Computed values

cesium gold sulfide Cs4Au6S5 [P31m], +1.5% uniaxial strain along [0001], other dimensions held by DFT-PBEsol → energy difference ΔE with respect to the unstrained lattice 0.291 meV/atom, uniaxial tensile stress (negative in compression) 0.188 GPa
indium gallium aluminum nitride InGa2Al3N6 [P3m1] by DFT-r2SCAN → lowest zone-centre optic mode frequency (negative when imaginary) 69.99 cm⁻¹, relative permittivity ε_r (electronic contribution, averaged over directions) 5.067, directionally averaged long-wavelength refractive index 2.251
silver pyrovanadate [P-3m1] by DFT-PBE → formation enthalpy -1.15 eV atom⁻¹
intermetallic Re3Co3Pt2 [Amm2] by PET-OMat-S (machine-learned potential) → lowest zone-centre optic mode frequency (negative when imaginary) 85.17 cm⁻¹